Compound & Symmetry & System & Functional & Remark & Surface energy [J/m2] & expt. \\
\hline
L12 TiPt3 & Pm-3m & (111) surface, 4.5 Å film & LDA & doubtful: it includes the strain energy of another functional's geometry & 2.2 & - \\
LiIO$_3$(10$\bar{1}$0) & P6$_3$, no. 173 & t$_{film}$ = 18.7 Å & PBEsol & - & 0.5 & - \\
orthorhombic BaH$_2$(100) & - & t$_{film}$ = 13.3 Å & vdW-DF-cx & doubtful: it includes the strain energy of another functional's geometry & 0.6 & - \\
NiFe(001) & C2/m, no. 12 & t$_{film}$ = 4.3 Å & PBEsol & - & 2.7 & - \\
PdAg2 & C2/m & (100) surface, 9.2 Å film & PBE & doubtful: it includes the strain energy of another functional's geometry & 1.0 & - \\
B2 RuAl & Pm-3m & (110) surface, 6.3 Å film & PET-MAD-S 1.6 (machine-learned potential) & - & 2.5 & - \\
B1 PbS(110) & - & t$_{film}$ = 10.4 Å & LDA & doubtful: it includes the strain energy of another functional's geometry & 0.6 & - \\
ZrTi4N5 & C2/m & (100) surface, 4.4 Å film & r²SCAN & doubtful: it includes the strain energy of another functional's geometry & 2.9 & - \\
KMo$_3$Te$_3$(0001) & P6$_3$/m, no. 176 & t$_{film}$ = 11.4 Å & LDA & doubtful: it includes the strain energy of another functional's geometry & 0.9 & - \\
wurtzite MgO(10$\bar{1}$0) & - & t$_{film}$ = 11.4 Å & LDA & doubtful: it includes the strain energy of another functional's geometry & 1.5 & MgO (Fm-3m): mean surface energy 1.15 J/m² (surface enthalpy, heat of solution) \\
α-Ti(10$\bar{1}$0) & P6$_3$/mmc, no. 194 & t$_{film}$ = 15.1 Å & LDA & doubtful: it includes the strain energy of another functional's geometry & 2.3 & Ti (P63/mmc): mean surface energy 1.7 J/m² \\
Nb$_3$CN$_2$(010) & Immm, no. 71 & t$_{film}$ = 8.8 Å & PET-OMAD-S (machine-learned potential) & - & 1.3 & - \\
Pd$_4$GeSi(100) & C2/m, no. 12 & t$_{film}$ = 6.6 Å & PET-OMAD-S (machine-learned potential) & doubtful & 1.2 & - \\
Mg$_4$ZnO$_5$(100) & C2/m, no. 12 & t$_{film}$ = 8.6 Å & MACE-MPA-0 (machine-learned potential) & - & 2.6 & - \\
WMoSi$_4$(100) & C2/m, no. 12 & t$_{film}$ = 3.9 Å & RPBE & doubtful: it includes the strain energy of another functional's geometry & 2.3 & - \\
Ta2CuAl & Pmmm & (110) surface, 9.2 Å film & PBEsol & - & 2.3 & - \\
V$_2$AlC MAX phase(10$\bar{1}$0) & - & t$_{film}$ = 5.0 Å & PBE & - & 2.8 & - \\
TiWC & P3m1 & (11-20) surface, 4.5 Å film & PBE & - & 3.2 & - \\
FeSb(11$\bar{2}$0) & P6$_3$/mmc, no. 194 & t$_{film}$ = 6.0 Å & PET-OMat-S (machine-learned potential) & - & 1.1 & - \\
tetragonal WSi$_2$(001) & - & t$_{film}$ = 3.9 Å & AM05 & doubtful: it includes the strain energy of another functional's geometry & 2.7 & - \\
CoNiSi$_2$(010) & Pmc2$_1$, no. 26 & t$_{film}$ = 11.6 Å & PBE & - & 2.9 & - \\
GeC$_5$(11$\bar{2}$0) & P3m1, no. 156 & t$_{film}$ = 8.3 Å & SCAN & doubtful: it includes the strain energy of another functional's geometry & 0.7 & - \\
Ga$_3$AlP$_2$As$_2$(010) & Cm, no. 8 & t$_{film}$ = 7.9 Å & r²SCAN & doubtful: it includes the strain energy of another functional's geometry & 0.8 & - \\
rock-salt ScN & Fm-3m & (001) surface, 13.6 Å film & PBEsol & doubtful: it includes the strain energy of another functional's geometry & 1.4 & - \\
PtPd$_5$Si$_3$(010) & Amm2, no. 38 & t$_{film}$ = 16.7 Å & r²SCAN & - & 1.6 & - \\
Pd2Cu3 & R-3m & (10-11) surface, 9.3 Å film & EAM (force field) & - & 1.7 & - \\
B2 CoTi & Pm-3m & (110) surface, 12.7 Å film & PBE & - & 1.8 & - \\
M'-YTaO$_4$(010) & P2/c, no. 13 & t$_{film}$ = 5.5 Å & PBE & - & 0.5 & - \\
Sr$_2$PdO$_3$(001) & Immm, no. 71 & t$_{film}$ = 19.1 Å & MACE-MPA-0 (machine-learned potential) & - & 0.6 & - \\
CaH$_2$(110) & Fm$\bar{3}$m, no. 225 & t$_{film}$ = 17.1 Å & WC & doubtful: it includes the strain energy of another functional's geometry & 0.6 & - \\
InGaMgO4 & R3m & (11-20) surface, 6.7 Å film & PBE & doubtful: it includes the strain energy of another functional's geometry & 1.1 & - \\
D023 ZrAl$_3$(100) & - & t$_{film}$ = 10.0 Å & LDA & doubtful: it includes the strain energy of another functional's geometry & 1.9 & - \\